Calculations on an Al atom (bonded to 1 O at 1.87 Å and 7 Ti at 2.74 to 3.10 Å; 3.2 Å from the defect's centre; in the electrode's outer plane) at La on Ti's site (0.5 Å outside the electrode's outer plane) in a stack of Ti3AlC(001)/m-HfO2(001)/Ti3AlC(001) stack with PBEsol ΔSCF on r2SCAN geometries (remark: atoms' shifts narrowly missed their lab check; one small model of the interface; atoms move off their sites; the stack's own moments are left out) yield a core-level Al 2p binding energy (from the Fermi level, calibrated to one measured line) of 72.72 eV.